Calculations on Cu2VO4 [I4_1/amd] with PBEsol+Gutzwiller yield a mass enhancement in the Gutzwiller approximation of 1.05, an electronic specific heat coefficient per formula unit (Gutzwiller approximation) of 13.4 mJ/(mol K²) and an RMS local magnetic moment along one axis on the most magnetic site (Gutzwiller approximation) of 0.60 Bohr magnetons. With PBEsol+Gutzwiller, we obtain for Nb2Ni3CdSn3 [I-4m2] a mass enhancement in the Gutzwiller approximation of 1.05, an electronic specific heat coefficient per formula unit (Gutzwiller approximation) of 5.8 mJ/(mol K²) and an RMS local magnetic moment along one axis on the most magnetic site (Gutzwiller approximation) of 1.69 Bohr magnetons. With PBEsol+Gutzwiller, we obtain for LiCo7 [Im-3m] a mass enhancement in the Gutzwiller approximation of 1.34, an electronic specific heat coefficient per formula unit (Gutzwiller approximation) of 89.5 mJ/(mol K²) and an RMS local magnetic moment along one axis on the most magnetic site (Gutzwiller approximation) of 1.48 Bohr magnetons.